Calculated properties

Formula, System, Theory, Remark, Result
F-43m AgI(110) grown on I-42d CuInTe2(110), -, HSE06, not checked against measurements, VBO (AgI relative to CuInTe2) -0.88 eV; CBO (AgI relative to CuInTe2) 0.56 eV
Ca5Ag3 deposited on Si(111), -, r2SCAN with HSE06 band edges, this method failed its lab check, n-SBH 0.44 eV; p-SBH 0.68 eV
Cmc21 Si2N2O(110)/Im-3m W(100) stack, -, r2SCAN+rVV10, this method missed its lab check, static dielectric constant ε⊥ of the film perpendicular to its plane 5.94
F-43m BAs(110) contacted by R-3m Ti5Al2C3(0001), -, r2SCAN+rVV10 with HSE06 band edges, this method failed a lab check: a barrier's change between two metals on one substrate, n-SBH 1.18 eV; p-SBH 0.57 eV
P-3m1 PtSe2(0001)/P63/mmc InGaO3(0001) stack, -, r2SCAN+rVV10, -, shortest distance across the interface 3.03 Å; interfacial dipole shift -0.31 eV
crystalline Ir3Tc on amorphous Al2O3 with 2 O/nm² between them, -, r2SCAN, a learned potential made the glass; this method failed its lab check, effective work function of the metal on the dielectric 5.297 eV
Nb(110) on LaOCl(001) (matlockite structure), -, r2SCAN+rVV10 with HSE06 band edges, -, n-SBH 1.24 eV
"I-42d CdSnP2(101) grown on I-42d AgInS2(101), fit 2", -, r2SCAN+rVV10, this method missed its lab check, VBO (CdSnP2 relative to AgInS2) 0.26 eV; CBO (CdSnP2 relative to AgInS2) 0.31 eV
interfacial Te_Ge or Te_Si defect in the Ge/Si(001) heterostructure, incorporated dose: 1.69x10^14 at/cm2, r2SCAN, -, "energy with respect to the main interfacial site when replacing Si in the silicon interior -0.01 eV; energy at the substitutional site in the sixth Si atomic layer relative to the main interface site -0.01 eV; energy change on moving the impurity from the main interface site to a substitutional site in the third atomic layer of Si 0.00 eV; E(Si site, 2nd atomic layer of Si) − E(main interface site) 0.02 eV; energy on the substitutional site in the first atomic layer of Si relative to the main interface site 0.07 eV; energy on the substitutional site in the first atomic layer of Ge relative to the main interface site 0.02 eV"
junction between Al0.1875In0.8125P and InP0.25As0.75 grown on In0.5625Al0.4375As(001), -, HSE06 + SOC, -, CBO (InP0.25As0.75 relative to Al0.1875In0.8125P) -0.600 eV; VBO (Al0.1875In0.8125P relative to InP0.25As0.75) -0.472 eV; computed energy gap of Al0.1875In0.8125P 1.640 eV; computed energy gap of InP0.25As0.75 0.568 eV
Y3Si5 deposited on ZnS(110), -, r2SCAN with HSE06 band edges, this method failed a lab check: a barrier's change between two contacts on one III–V crystal; this method failed a lab check: a barrier's change between two nitrides or other such compounds on Si or Ge, n-SBH 1.15 eV; p-SBH 2.21 eV
Ti2Pd on GaAs(110), -, r2SCAN, -, interfacial energy per unit area (γ_int) 0.30 J m-2
junction between In0.0625Al0.4375Ga0.5P and AlP0.5As0.5 grown on GaAs0.25P0.75(001), -, HSE06 + SOC, -, CBO (AlP0.5As0.5 relative to In0.0625Al0.4375Ga0.5P) -0.239 eV; VBO (In0.0625Al0.4375Ga0.5P relative to AlP0.5As0.5) -0.002 eV; computed energy gap of In0.0625Al0.4375Ga0.5P 2.184 eV; computed energy gap of AlP0.5As0.5 1.944 eV
KCl(110) (rock salt structure) covered by Mo(110), -, r2SCAN+rVV10, this method failed a lab check: a work of adhesion's change between two substrates, work of separation 0.59 J m-2; adhesion work (no more than twice the surface energy of the metal) 0.59 J m-2; contact angle (CA) 146 °
Fdd2 Ag2O3(010)/Pbcn MgTe2O5(001) stack, -, r2SCAN+rVV10, -, work of separation 1.58 J m-2; shortest distance across the interface 1.92 Å; interfacial dipole shift 1.30 eV
Ni2Ge on α-Ga2O3(0001), -, r2SCAN with HSE06 band edges, this method failed its lab check, n-SBH 2.02 eV; p-SBH 2.60 eV